Calculated properties

Within LAK with a full core hole on r2SCAN geometries, an O atom (neighbours Zn at 2.09 Å (which has 4 O), In at 2.11 Å (5 O), In at 2.19 Å (6 O), In at 2.22 Å (5 O); 2.65 Å from the defect) at an O vacancy (charge 0; the missing O was bonded to 2 In and 1 Ga; nearest metals Ga at 1.7 Å, In at 2.0 Å, In at 2.5 Å, Zn at 2.9 Å and In at 3.0 Å) in amorphous InGaZnO4 (cooled at 270 K/ps) (remark: such values missed their lab check; a learned potential made the glass) is found to have a defect-induced shift of the same atom's O K-edge onset of -0.53 eV and an O K-edge XAS spectral centroid relative to that of the same atom in the absence of the defect of -0.23 eV.
Substitutional Ge on the Sb site at the Sb-core 30° Shockley partial in gallium antimonide (GaSb) (F-43m, cubic) (Burgers vector 1/6⟨112⟩, line along ⟨110⟩, glide plane (111), core structure: glide set, with its core atoms paired along the line, one defect per 17.3 Å of line) was studied in HSE06 on r2SCAN geometries (remark: the same calculation in r2SCAN missed its lab check in Si; includes the potential of a charged line, which depends on the cell; an electronic state is unsure), where its defect–dislocation interaction energy, attraction counted as positive, Fermi energy 0.1 eV above the valence band edge equals 0.29 eV and its defect–dislocation interaction energy, attraction counted as positive, Fermi energy 0.65 eV above the valence band edge equals 0.29 eV.
Within r2SCAN+rVV10, the reaction 1/2 S2(g) → S(surface) on S-covered Mo(211) at a coverage of 8.3 S atoms/nm², starting from the clean surface (surface area of 0.97 nm² per cell) (remark: this method missed its lab check; a rebuilt layer, which a real surface needn't reach; r2SCAN+rVV10's magnetism here may be an artefact) is found to have a mean reaction energy between zero coverage and this coverage of -3.49 eV and a mean ΔE_rxn from 6.2 nm⁻² up to this coverage of -2.86 eV.
the gas-phase protolysis PtH(CH3)(cod) + H2 → PtH2(cod) + CH4 (cod: 1,5-cyclooctadiene) was studied in ωB97M-V//ωB97X-D3(BJ) (remark: this method missed its lab check on activation energies), where its enthalpy of the singlet transition state for step 2 of 2 relative to the separated reactants at 298 K equals 99.3 kJ/mol.
Within rev-vdW-DF2, SiH3CH3(ads) → CH3(ads) + SiH3(ads) on iPr-dad-precovered Ni/Si-terminated NiSi(111) (0.6 iPr-dad per nm²) (1.54 nm² cell, iPr-dad: 1,4-diisopropyl-1,4-diazabutadiene) (remark: not checked against measurements; an adsorbed state may be short-lived) is found to have a ΔE of reaction with adsorbates at infinite separation of -1.21 eV.
A Zn atom (bonded to 5 O; 3.43 Å from the defect) at an O vacancy (charge +2; the missing O was bonded to 2 Ga and 1 Zn; nearest metals Ga at 1.9 Å, Zn at 2.6 Å, Ga at 2.6 Å, Ga at 3.3 Å and Zn at 3.4 Å) in amorphous In-Ga-Zn-O (In:Ga:Zn = 1:3:2) was studied in LAK on r2SCAN geometries (remark: such values missed their lab check; a learned potential made the glass), where its C_Q(⁶⁷Zn) equals -33.8 MHz.
An O atom (of a hydroxyl; neighbours Zn at 2.06 Å (which has 4 O), In at 2.16 Å (5 O), In at 2.30 Å (6 O); H at 1.019 Å; 1.02 Å from the defect) at interstitial H (charge +1; as a hydroxyl; nearest metals Zn at 2.3 Å, Zn at 2.4 Å, In at 2.6 Å, In at 2.8 Å and In at 2.9 Å) in amorphous In-Zn-O with In:Zn = 1:3 was studied in r2SCAN meta-GGA (remark: not checked against measurements; a learned potential made the glass; without the cell's charged background, about 0.2 eV higher per unit of positive charge; with the core hole its sign may differ), where its O 1s binding energy shift without final-state effects, relative to the O average in the defect-free film equals 0.98 eV and its initial-state O 1s core-level binding energy shift relative to the same atom in the defect-free structure equals 1.02 eV.
Within r2SCAN+rVV10//rev-vdW-DF2, CC(O)CHC(CF2)O* dissociating to CC(O)CHC(CF)O* + F* on Al/Cu-terminated η2-CuAl(001) (b < c < a) (remark: the same calculation in rev-vdW-DF2 missed its lab check; the surface itself rearranges) is found to have an intrinsic activation energy of the surface step, from the adsorbed reactant of 0.16 eV.
rutile TiO2 with 4 Ti replaced by Sb, plus 1 Ti vacancy, per 12 formula units (lowest arrangement found, stress-free, space group Pmm2, the ideal rutile cell's axes a ≤ b) was studied in r2SCAN+rVV10 (remark: not checked against measurements; the rutile cell can't hold a distortion that may lower it; undoped rutile TiO2 comes out much too soft; includes local shifts around the defects), where its average Ti polar off-centering along a equals 0.000 Å, its avg. Ti polar shift ∥ b equals 0.000 Å and its polar displacement parallel to c averaged over titanium sites equals 0.040 Å.
Within r2SCAN on HSE06 geometries, N on O's site next to N on O's site in MgO (Fm-3m) (charge +2, spin 1, about D2h symmetry, nucleus: N with 1 N at 1.30 Å and 4 Mg at 2.03 to 2.32 Å, part of the defect and with the most spin, mean of 2 alike) (remark: in a test radical the isotropic part was over 25% off the all-electron value) is found to have an isotropic hyperfine parameter A_iso of ¹⁴N of 19.9 MHz and an axial part b of the ¹⁴N hyperfine interaction (A∥ = a_iso + 2b) of -11.6 MHz.
Within ωB97X-D3(BJ), the transition state of the gas-phase protolysis WF6 + PH3 → W(PH2)F5 + HF (singlet path) is found to have an imag. freq. (abs. value) of 1005 cm^-1 and a sum of Hirshfeld charges on the atoms of the first reactant of -0.24 e.
Within r2SCAN-D4//ωB97X-D3(BJ), the reactant complex of the gas-phase insertion SiCl(CH3)3 + GeH2 → CH3Si(CH3)2GeH2Cl (singlet) (remark: not checked against measurements) is found to have an enthalpy relative to the separated reactants at 298 K of -49.9 kJ/mol.
the gas-phase abstraction by OH from V(N(CH3)2)4, giving V(CH3NCH2)(N(CH3)2)3 + H2O was studied in ωB97X-D3(BJ) (remark: a ground state's spin is unsure), where its ΔS of reaction at 1 bar and 298 K equals 34.3 J/(mol K) and its zero-point vibrational energy contribution to the heat of reaction equals -1.0 kJ/mol.
The B_Ga-As_N complex in gallium nitride (GaN) (charge state +1, Cs symmetry) was studied in HSE06 at r2SCAN's lattice, where its mean B–N distance (defect B to 3 N neighbours) equals 1.568 Å.
O-site N with added H close to the a-Al2O3/a-In3GaZn2O8 interface (distance from interface 1 into the amorphous In3GaZn2O8: 0.1 Å) was studied in r2SCAN meta-GGA (remark: one site in one model; a metastable level in HSE06; the glass itself may hold the carrier; the passivant doesn't stay bonded at the defect; includes a wider rearrangement of the stack; the same calculation in HSE06 missed its lab check), where its (+3/+2) charge transition level above the a-In3GaZn2O8 VBM equals 0.46 eV.
Within r2SCAN meta-GGA, an interstitial O atom near the interface of a SiO2 layer on Si(111) (0.6 Å into Si, measured from interface 1, 2 Si bonds (q = 0), 2 Si bonds (q = -2)) (remark: one site in one model; one charge is only metastable; its rebonding leaves an atom further out short of a bond; the same calculation in HSE06 missed its lab check) is found to have a thermodynamic charge-state transition energy (0/-1) from the top of the silicon valence band of 3.20 eV.
BaTiO3 in the perovskite structure with 2 Na and 2 Nb substituting for Ba and Ti, respectively, per 8 f.u. (solid solution modeled by a single SQS, zero applied stress, Cm space group, a ≤ b ≤ c in pseudocubic notation) was studied in r2SCAN+rVV10 (remark: not checked against measurements; the cell is polar, so this may be a frozen ferroelectric's response; includes local shifts around the defects), where its ionic polarization P_ion (nominal charges) equals 22.1 μC/cm².
The reaction O-AlCl2* + H2O → O-AlCl(OH)* + HCl (co-reactant's ligand exchange; following O-H* + AlCl3 → O-AlCl2* + HCl; the grafted Al is bonded to one O and one OH of the surface) on hydroxylated (0001) slab of hexagonal La2O3 bearing 10.0 OH per square nanometer of surface (A = 1.20 nm² per surface cell) was studied in rev-vdW-DF2//r2SCAN+rVV10 (remark: not checked against measurements; other bonds change too), where its ΔE_rxn from the separated reactants to the separated products equals 0.39 eV, its energy change from separated reactants to products still adsorbed on the surface equals 0.12 eV and its energy of desorption of the gaseous product equals 0.27 eV.
The V_O-Al_Si complex in hafnon (hafnium silicate) (charge 0, spin 1/2, about Cs symmetry, nucleus: Si with 4 O at 1.63 to 1.65 Å, 5.46 Å from the atom with the most spin) was studied in DD-PBE0 on HSE06 geometries, where its local spin population from Voronoi analysis equals 0.004 electrons.
An O atom (in C8H21HfO4; bonded to C and Hf; O-C 1.41 Å, O-Hf 1.94 Å; one of 2 alike) of reacted Hf(OEt)4 (turned into C8H21HfO4 (with H from the slab, on Ru)) on H-covered Ru(0001) (θ = 1 ML, fcc sites) (adsorbate coverage of 0.63 per nm²) was studied in PBEsol ΔSCF on r2SCAN+rVV10 geometries (remark: its lab check passed, but had no case like this; other products may be lower), where its binding energy of the O 1s photoemission line (zero at the Fermi level, calibrated using one measured line) equals 530.81 eV.
The ligand transfer F* + Zn(acac)2 → acac* + ZnF(acac), which hands acac to a top Zn atom (originally bonded to 4 F and 1 O) on (10-10) surface of fluorinated wurtzite-type ZnO, 11.9 F atoms/nm² (surface area of 1.34 nm² per cell) was studied in r2SCAN+rVV10 (remark: crowded by its periodic images; the saddle may be that of another motion; the surface is metastable, as it has a lower form), where its ZPVE correction to the activation barrier from the adsorbed state equals -0.01 eV and its ZPE correction to E_TS (referenced to separated reactants) equals -0.01 eV.
Within one-shot HSE06 on r2SCAN+rVV10 orbitals and geometries, a free-standing (110)-cut membrane of rutile-structured TiO2 (P42/mnm) comprising 6 cationic layers (p(2×1), clean surfaces, 2 La on Ti sites plus 1 O vacancy per 38 Å², dopants one cation layer below the surface) (remark: not checked against measurements; one-shot gaps come out too wide in this compound; the k-mesh can miss a band edge) is found to have an electron affinity (EA) at the face closest to the dopants of 4.39 eV, a surface electron affinity on the side of the slab furthest from the dopant atoms of 4.36 eV and a calculated VBM–CBM gap (counting any surface states) of 4.03 eV.
Within HISS + one-dimensional multiphonon theory with HSE06 coupling, the Ta_Hf-N_O complex in baddeleyite-type hafnia (oxygen site having 4 hafnium neighbours, mean distance 2.20 Å, excess of spin-up over spin-down worth 1 μB at charge +1 and 0 μB at charge 0, charge +1 relaxed to a metastable form) (remark: one charge is never the lowest (negative U); the host also self-traps holes; other routes probably dominate; such values missed their lab check badly, and real capture can be far faster) is found to have a σ_p (direct multiphonon, 300 K, q = 0) of 1.3e-18 cm².
a freestanding ZrO2 membrane with (101) faces and 6 cation layers, derived from the tetragonal P42/nmc polymorph (indexed on a 3.6 × 3.6 × 5.2 Å cell, bare, doped with 1 La for Zr and 1 F for O per 45 Å² cell, dopants in the middle layers) was studied in one-shot HSE06 on r2SCAN+rVV10 orbitals and geometries (remark: not checked against measurements), where its solution energy of La taking up hexagonal La2O3 and HF and giving off monoclinic ZrO2 and H2O equals -0.757 eV per La.
The etch step (*O)3Si(NH2) + HF(g) → (*O)2SiF(NH2) + *OH (HF breaking the Si-O back bond, with a neighbouring group of the surface as the proton's relay) on α-cristobalite SiO2(101) with 4.9 NH2 per nm² (1.63 nm² cell) was studied in transition-state theory on HSE06-D3(BJ)//r2SCAN+rVV10 with a CCSD(T) cluster correction (remark: r2SCAN+rVV10 missed its lab check on barriers; the surface is metastable, as it has a lower form), where its log10(r/s⁻¹) for barrier crossing per vacant site from the gas at 1 Torr and 250 °C equals -6.5, its log10(r/s⁻¹) for barrier crossing per vacant site from the gas at 1 Torr and 600 °C equals -3.0, its base-10 logarithm of the first-order rate constant in s⁻¹ for reaction of the adsorbed reactant at 25 °C equals -13.5, its base-10 logarithm of the first-order rate constant in s⁻¹ for reaction of the adsorbed reactant at 250 °C equals -2.3 and its base-10 logarithm of the first-order rate constant in s⁻¹ for reaction of the adsorbed reactant at 600 °C equals 3.6.
The band of the Ir-Si stretch of Si bonded to Ir and three Si (mixed with the motion of the slab's own bonds; one mode per cell) at the reacting site after the step Si-H* + Ir(acac)3 → Si-Ir(acac)2* + Hacac on Si(100)-(2×1):H with one H bonded to each Si of every dimer (in-plane cell area of 1.2 nm²) was studied in GGA-PBEsol (remark: the product may have lower forms), where its mean bond length ⟨r⟩ of the stretching bonds equals 2.314 Å.
Within HSE06 hybrid DFT, the Sc_Al-B_Al complex in aluminum nitride (AlN) (charge +1, spin 1/2, about Cs symmetry, nucleus: B with 3 N at 1.48 to 1.53 Å, part of the defect, 2.77 Å from the atom with the most spin) is found to have a ¹¹B nuclear quadrupole coupling eQV_zz/h of 3.65 MHz, a η of 0.07, a local spin population from Voronoi analysis of 0.001 electrons and a p-orbital spin population in the atom's PAW sphere of -0.004 electrons.
Within r2SCAN meta-GGA, antipolar orthorhombic (Pbca) HfO2 with Ba on 6.25% of the cation sites and W on 6.25% of the cation sites (stress-free, one quasi-random Hf28Ba2W2O64 cell) (remark: not checked against measurements) is found to have a shortest axis of the pseudocubic unit cell of 5.064 Å, a middle pseudocubic lattice parameter of 5.117 Å and a largest pseudocubic lattice parameter of 5.255 Å.
Within r2SCAN meta-GGA, an O atom (bonded to 2 Ga and 2 Zn; to 1 Ga and 2 Zn without the defect; 3.67 Å from the defect) at interstitial H (charge -1; as a hydroxyl; nearest metals Ga at 2.3 Å, Zn at 2.4 Å, Ga at 2.5 Å, Ga at 2.5 Å and Zn at 2.7 Å) in amorphous Ga-Zn-O with Ga:Zn = 2:1 (remark: such values missed their lab check; a learned potential made the glass; metals trap two of the electrons; includes a lasting rearrangement of the glass; the sign means little, as η is near 1) is found to have a ¹⁷O NMR quadrupolar coupling parameter C_Q of -3.41 MHz and a quadrupole asymmetry parameter η of 0.90.
Within LAK with a full core hole on r2SCAN geometries, an O atom (neighbours In at 2.17 Å (which has 5 O), In at 2.18 Å (4 O), In at 2.26 Å (6 O), In at 2.30 Å (6 O); 3.77 Å from the defect) at an O vacancy (charge 0; the missing O was bonded to 2 In and 1 Zn; nearest metals In at 1.5 Å, In at 1.9 Å, Zn at 2.1 Å, Zn at 3.6 Å and In at 3.6 Å) in amorphous In-Zn-O with In:Zn = 2:1 (remark: such values missed their lab check; a learned potential made the glass; includes a lasting rearrangement of the glass) is found to have a defect-induced shift of the same atom's O K-edge onset of -0.02 eV and an O K-edge XAS spectral centroid relative to that of the same atom in the absence of the defect of -0.06 eV.
Within transition-state theory on PBEsol, a single Os adatom on Al(111) (remark: the same calculation in r2SCAN+rVV10 missed its lab check on barriers; it's partly embedded in the top layer; the prefactor is assumed, and may be tenfold off; only a scale, as the barrier is under 3 kT) is found to have a rate constant k_ex(25 °C) per path for exchange with a surface atom of 1.7e+12 s⁻¹, a rate constant k_ex(100 °C) per path for exchange with a surface atom of 2.8e+12 s⁻¹, a rate constant k_ex(250 °C) per path for exchange with a surface atom of 5.2e+12 s⁻¹ and a rate constant k_ex(400 °C) per path for exchange with a surface atom of 7.9e+12 s⁻¹.
Within RPBE//rev-vdW-DF2, SiH2Cl on Si-precovered (14.4 Si/nm²) Ru/Si-terminated CsCl-type RuSi(110) (in-plane cell area 0.97 nm²) (remark: the same calculation in rev-vdW-DF2 missed its lab check on clean surfaces; the surface itself rearranges) is found to have a formation energy E_f with respect to gaseous SiH4, HCl and H2 of -0.72 eV and a change in adsorption energy relative to the clean surface (positive = weaker binding) of 0.80 eV.